DFT-r2SCAN predicts that an ordered alloy with Sc on 1 of 4 Ga sites in GaN in P63mc (wurtzite structure, neutral Ga3ScN4 cell of symmetry P3m1, Sc fills whole (0001) planes, in shear on (10-10) along [-12-10], other stresses relaxed) (remark: a metastable form, as the cell has a lower one with no load) has a shear stress (true) at 1.4% applied shear strain of 1.33 GPa, a shear stress (true) at 3.5% applied shear strain of 3.29 GPa, a shear stress (true) at 7% applied shear strain of 6.36 GPa, a shear stress (true) at 10.5% applied shear strain of 9.06 GPa, a shear stress (true) at 14% applied shear strain of 11.2 GPa and a shear stress (true) at 17.5% applied shear strain of 12.8 GPa.
harmonic transition-state theory on r2SCAN+rVV10//rev-vdW-DF2 predicts that the reaction MoCp2* → Mo(Cp)* + (Cp)* on Si-terminated hexagonal MoSi2(10-11) (remark: the same calculation in rev-vdW-DF2 missed its lab check on barriers; the surface itself rearranges) has a log10(k1/s⁻¹), forward step, T = 200 °C of 0.6, a log10(k1/s⁻¹), forward step, T = 300 °C of 2.9 and a log10(k1/s⁻¹), forward step, T = 400 °C of 4.6.
ωB97M-V//r2SCAN+rVV10 gives the reaction LaCl3* + NH3(g) → LaCl3(NH3)* at a top La atom (originally bonded to 6 O) on bare hexagonal La2O3(0001) (1.20 nm² cell) (remark: not checked against measurements; a state may be metastable; the last uptake includes an O atom's return to its site) a reaction energy of ligand uptake of -0.47 eV.
DFT-r2SCAN gives an In atom (bonded to 5 O; 3.06 Å from the defect) at an O vacancy holding two H (charge +2; as one H on metal and a hydroxyl; the missing O was bonded to 3 In and 1 Ga; nearest metals In at 2.0 Å, In at 2.2 Å, Ga at 2.4 Å, In at 2.8 Å and In at 3.8 Å) in a-In-Ga-O (cation ratio In:Ga = 1:1) (remark: not checked against measurements; a learned potential made the glass; without the cell's charged background, about 0.2 eV higher per unit of positive charge; with the core hole its sign may differ) an initial-state In 1s core-level shift (CLS) from the mean In binding energy in the defect-free film of 0.35 eV and an initial-state indium 1s core-electron binding energy minus that of the same atom without the defect of 0.36 eV.
DD-r2SCAN gives Bi on Zr's site in monoclinic ZrO2 in P21/c (net spin 0 μB at charge +1 and 1 μB at charge 0) (remark: one charge is never the lowest (negative U); such values missed their lab check) a Franck–Condon shift dFC in charge state +1, from the geometry of charge state 0 of 1.08 eV, a HR factor, q = +1, starting at the q = 0 geometry of 17, an effective phonon energy ħΩ in charge state +1, along the +1/0 configuration coordinate of 57 meV, a Franck–Condon shift dFC in charge state 0, from the geometry of charge state +1 of 1.18 eV, a HR factor, q = 0, starting at the q = +1 geometry of 20 and an effective phonon energy ħΩ in charge state 0, along the +1/0 configuration coordinate of 54 meV.
DFT-HSE06 predicts that a nitrogen vacancy adjacent to a beryllium dopant on an aluminum site in AlN (q = +1, S = 1/2, approximate Cs symmetry) has a total aluminum spin population of 0.68 electrons, a total beryllium spin population of 0.05 electrons and a total nitrogen spin population of 0.27 electrons.
HSE06-D3(BJ)//r2SCAN+rVV10 predicts that the etch step (*Ge)3GeCl + Cl2(g) → (*Ge)2GeCl2 + *GeCl (Cl2 breaking the Ge-Ge back bond) on (111)-oriented germanium in which every top surface atom carries one H atom (1.25 nm² slab model) (remark: r2SCAN+rVV10 missed its lab check on barriers; a lower path may exist) has a barrier height ΔE‡ above the adsorbed pre-reaction complex of 1.01 eV, a TS energy relative to isolated reactants of 0.73 eV and an overall activation barrier ΔE‡ (largest uphill difference between any state and a subsequent one) of 1.01 eV.
PBEsol on rescaled r2SCAN geometries predicts that a freestanding nanowire (growth direction [100], diameter 0.63 nm) of tetragonal Pt2Si in I4/mmm (8 atoms per unit cell, composition Pt5Si3) (remark: not checked against measurements; partly reconstructed from the ideal cut) has an E − E_bulk per atom (0 K, μ of excess atoms set to that of diamond-cubic Si) of 1.098 eV per atom and a nominal-area surface energy γ (0 K, excess atoms at the chemical potential of bulk Si in the diamond structure) of 1.81 J/m².
DD-PBE0 gives H_O (one H on an O site) in amorphous Al-Sn-Zn oxide with Al:Sn:Zn = 1:2:4 (remark: a learned potential made the glass; not checked against measurements; leaves out levels buried in the valence band; some of its traps are shallow in r2SCAN, and may ionise in a larger cell) an inter-site standard deviation of the occupied defect-state Kohn-Sham eigenvalue, charge -1 of 0.25 eV.
r2SCAN+rVV10//rev-vdW-DF2 predicts that the dissociation of adsorbed cyclo[C(CH3)(SiH)CHCHCHCH] into adsorbed cyclo[C(CH3)(Si)CHCHCHCH] and adsorbed H on the Si-terminated (210) surface of HfSi (cell axes ordered b < c < a) (remark: the same calculation in rev-vdW-DF2 missed its lab check) has a barrier height from the adsorbed reactant to the transition state of 0.66 eV.
PBEsol on r2SCAN+rVV10 geometries predicts that a hexagonal wurtzite Al0.75Y0.25N(0001) slab between the Zr-terminated (111) surfaces of two ZrN electrodes shorted together (film thickness 8 cation planes, less abundant cation ordered in zigzag chains, rock-salt-structured ZrN strained in-plane to match the film, atomically sharp interfaces, single-domain state) (remark: not checked against measurements; carriers spilled into the film in r2SCAN+rVV10, so barriers and fields reflect a pinned band edge, not the interface) has an internal electric field along the film normal (positive along the polarization) of 8.5 MV/cm.
rev-vdW-DF2 predicts that an ordered monolayer of the thiol C11H25NS (R-SH → RS* + ½ H2, R = 11-aminoundecyl) on clean (110) facet of NiAl (4.33 × 10¹⁴ molecules/cm², 1 per cell) has a gauche defect count of the molecular tails of 0 per cell, an average number of molecule–surface bonds of 3 per molecule, an average length of the bonds between the molecule's sulfur and surface nickel of 2.27 Å and an adsorbate sulfur to surface aluminum bond length of 2.65 Å.
RPBE//r2SCAN+rVV10 gives the reaction Ca* + NbF5(g) → [1 Nb in Ca's place, with 3 F adsorbed]* + CaF2(g) at a top Ca atom (originally bonded to 5 O) on CaO (100) surface, no adsorbates (A = 1.37 nm² per surface cell) (remark: not checked against measurements) a conversion energy ΔE_conv of -1.59 eV.
HSE06 on r2SCAN+rVV10 geometries predicts that planar-constrained hexagonal h-Al0.67Sc0.33N with 8.33% of the cations replaced by Zn and 8.33% by Si (stress-free, Al24Sc16Si4Zn4N48 SQS supercell, one configuration) (remark: not checked against measurements) has a VBM position with the wurtzite VBM as zero, anion-aligned of 0.75 eV and a conduction-band offset relative to the wurtzite phase, aligned at the anions of -0.34 eV.
RPBE on r2SCAN geometries predicts that Ta_Ru in a-Ru50Ta50 (mean across local environments, one per site) (remark: not checked against measurements; a learned potential made the glass; only 1 site gave a value; sites were chosen for an easy hop of the host's atom) has an Eb(solute–V_Ru), neighbouring pair, positive for attraction of -0.06 eV.
DFT-r2SCAN gives BP (F-43m) with C on 6.25% of the B sites (2.7×10²¹ cm⁻³) (periodic array of neutral dopants, at the undoped r2SCAN lattice, site symmetry -43m) (remark: not checked against measurements) a mean nearest-neighbour distance of carbon of 1.940 Å, a displacement of the C atom from its ideal lattice site of 0.00 Å and a mean undoped-host bond length at the substitution site of 1.964 Å.
r2SCAN ΔSCF on r2SCAN+rVV10 geometries gives an N atom (in H8NSi3; bonded to 3 Si) of the adsorbed product of the step N-H* + SiH3(NSi2H6) → N-SiH2(NSi2H6)* + H2 on β-Si3N4(0001) surface with 6.0 NH2 and 6.0 NH groups per nm² (adsorption density 0.67 nm⁻²) (remark: its lab check passed, but had no case like this; the product may have lower forms) a binding energy Eb of the nitrogen 1s level with respect to the vacuum level of the surface without adsorbates (calibrated to one measured line) of 402.26 eV, a N 1s relative binding energy (substrate line set to zero) of 1.84 eV, an initial-state term of ΔEB(N 1s) relative to the substrate line of 1.31 eV and a N 1s XPS shift due to final-state effects, measured from the substrate's own peak of 0.53 eV.
DFT-r2SCAN predicts that an O atom (bonded to 2 Ga and 1 Zn; 2.16 Å from the defect) at an O vacancy with one H 3.6 Å away (charge -1; as H on metal; the missing O was bonded to 2 Ga and 1 Zn; the metals nearest to the vacant site are Ga at 1.5 Å, Ga at 1.6 Å, Zn at 2.1 Å, Ga at 3.2 Å and Ga at 3.2 Å) in a-Ga-Zn-O (cation ratio Ga:Zn = 2:1) (remark: such values missed their lab check; a learned potential made the glass; metals trap two of the electrons; includes a lasting rearrangement of the glass; the sign means little, as η is near 1) has a C_Q (e²qQ/h) of ¹⁷O of -3.84 MHz and an electric-field-gradient (EFG) asymmetry η of 0.99.
LAK on r2SCAN geometries gives an In atom (neighbours O at 2.09, 2.10, 2.23 and 2.31 Å; nearest metal In at 3.10 Å; 1.72 Å from the defect) with the most spin in its sphere at an O vacancy holding one H (charge 0; as H on metal; the missing O was bonded to 2 In and 1 Ga; nearest metals In at 1.7 Å, In at 2.1 Å, Ga at 2.9 Å, Zn at 3.0 Å and Ga at 3.1 Å) in amorphous InGaZnO4 with a low mass density of 5.53 g cm⁻³ (remark: a learned potential made the glass; it may ionize in a larger cell; this form is never the stable one in HSE06) a l = 0 component of the spin population in the atom's PAW augmentation sphere of 0.150 electrons, a p-orbital spin population in the atom's PAW sphere of 0.098 electrons and a d-projected spin population within the atomic PAW sphere of 0.002 electrons.
r2SCAN+rVV10 gives one O atom on free-standing monolayer h-BN with a four-atom hole (one N and its three neighbours) (at the top of the permeation barrier) (remark: bonds of the sheet break open; within the noise) a harmonic vibrational frequency of the guest, 3rd highest, sheet atoms fixed, negative = imaginary of -97 cm⁻¹.
r2SCAN+rVV10 on rev-vdW-DF2 geometries predicts that an ordered monolayer of the carboxylic acid C7HF5O2 (R-COOH → RCOO* + ½ H2, R = pentafluorophenyl) on W(110) (clean surface) (4.04 × 10¹⁴ molecules/cm², 2 per cell) (remark: this kind of calculation missed its lab check; such changes were mostly too negative) has a work function shift relative to the uncoated surface of -0.26 eV.
ωB97M-V/C-PCM//B3LYP-D4 with no outer waters gives the reaction of [Ba(H2O)9]²⁺ with C4H4O6²⁻ in water to give [Ba(C4H4O6)(H2O)6] and 3 H2O (ligand, in any protonation state: L-tartrate) (remark: the same calculation in ωB97M-V/SMD missed its lab check) a log K for binding at 25 °C of 6.2.
rev-vdW-DF2 gives atomic H adsorbed on Al-terminated θ-CuAl2(001) precovered with 16.4 H per nm² (lateral cell area: 1.46 nm²) (remark: this method missed its lab check on clean surfaces; the surface itself rearranges; the search may have missed a lower arrangement of the layer; may include a further rebuilding of the surface) an energy of formation from H2(g) of 0.03 eV and an adsorption energy difference from the bare surface (positive if weaker) of 0.12 eV.
DFT-PBEsol gives the band of the symmetric Mo-C stretch of CH bonded to two C and two Mo (mixed with the Mo-C stretch of CH bonded to two C and Mo; skeletal bend at CH bonded to two C and two Mo; one mode per cell) at the reacting site after the step RuCp2 → Ru(C5H5)* + C5H5* on bare (110)-oriented Mo (A_cell = 1.1 nm²) (remark: the product may have lower forms) an average length of the bonds undergoing the stretching vibration of 2.325 Å.
HISS predicts that an O vacancy with added NH near the interface of amorphous SiO2 on amorphous InGaZnO4 (in the amorphous InGaZnO4, 2.2 Å away from interface 1) (remark: one site in one model; a metastable level in HSE06; the passivant doesn't stay bonded at the defect; the defect moves or rebonds away from this site; includes a wider rearrangement of the stack; the same calculation in HSE06 missed its lab check) has a +3/+2 CTL referenced to the VBM of amorphous InGaZnO4 of 1.97 eV.
RPBE at r2SCAN's lattice gives Ga on Zn's site next to N on O's site in wurtzite ZnO in P63mc (charge 0, Cs symmetry, local vibrational mode: the 3rd highest of 4, mainly a stretch of Zn-N) (remark: its lab check passed, but had no case like this; may lie within the host's longitudinal optical band) a harmonic wavenumber ν̃ of 597 cm⁻¹.
PBE0-D3(BJ)/SMD//B3LYP-D4 predicts that the Si-O hydrolysis step in acidic wet etching of SiGe (modeled by the Si(GeH3)3-OH cluster) with aqueous H3O⁺ (extra explicit waters: 3, etchant: 1 M, mechanism: associative) (remark: this method missed its lab check; the change with temperature is unreliable; probably too high, as the hydronium must stay beside the bond) has a log10 of the Eyring rate constant per bond (s⁻¹) at 80 °C and 1 M etchant of 1.4 and a log10 of the Eyring rate constant per bond (s⁻¹) at 160 °C and 1 M etchant of 1.9.
DFT-r2SCAN gives vacancy-assisted tungsten migration in hexagonal AlCV2 in P63/mmc (on the Al sublattice, in a pair with one Al vacancy) (remark: not checked against measurements; activation energies built on it missed their lab check) an Em in the (001) plane of 1.52 eV and an energy of the highest solute–vacancy exchange transition state above the lowest-energy solute–vacancy pair of 1.52 eV.
DFT-HSE06 predicts that interstitial H near the interface of Si2N2O on Si(001) (2.7 Å into the Si from interface 1, bonded to 1 N at charge +1, bonded to 1 Si at charge -1) (remark: one site in one model) has a net magnetic moment (spin only) in charge state 0 of 1 Bohr magnetons, a nearest-neighbor distance of the H atom, to Si, charge state 0 of 1.622 Å, a Q(H) from IAO analysis, charge state 0 of -0.10 e and a peak single-atom spin from Hirshfeld population analysis, on Si, in the 0 charge state of 0.33 Bohr magnetons.
DFT-r2SCAN predicts that Mg on C's site in C in Fd-3m (neutral, 2 unpaired electrons) (remark: rough, as its spin state depends on the k-points) has a Mg displacement from the ideal lattice site of 0.02 Å.
DFT-PBEsol predicts that an oxygen vacancy adjacent to a sulfur dopant on an oxygen site in rutile GeO2 in P42/mnm (in the lowest-energy configuration along its migration path) (remark: a rival form or path lies close; not checked against measurements) has a relaxation volume for q = +2, EF at the VBM of 14.8 Å^3 and a V_rel (q = +2, EF = CBM) of 31.3 Å^3.
ωB97M-V/SMD//B3LYP-D4 gives the Si–C bond-breaking reaction of SiF3-CH2Si(OH)3 (a cluster modeling SiC or SiCO) with HF2⁻ in water (extra explicit waters: 3, etchant: 1 M, mechanism: associative) (remark: this method missed its lab check) a G_rel of the product complex (25 °C, reference: infinitely separated reactants) of -140.1 kJ mol⁻¹.